First-principles data

reaction Ni(iPr-amd)2* → Ni(iPr-amd)* + iPr-amd* on Ni-terminated δ-Ni2Si(100) (axes b < a < c), iPr-amd: N,N'-diisopropylacetamidinate
functional: optB88-vdW//rev-vdW-DF2
remark: the same calculation in rev-vdW-DF2 missed its lab check; DFT didn't follow the whole path
forward activation barrier from the adsorbed reactant: 0.59 eV
transition-state energy relative to the gas-phase reactant: -2.82 eV

CH$_3$NCH$_2$CHN(CH$_2$)CH$_3$* → CH$_3$NCH$_2$CH* + CH$_3$NCH$_2$* on Ni/Si-terminated NiSi(111)
functional: RPBE//rev-vdW-DF2
forward activation barrier from the adsorbed reactant: 0.87 eV